crystal, symmetry, method, net magnetic moment μ [Bohr magnetons per atom]
V2Hf3CN4, P3m1, HSE06, 0.27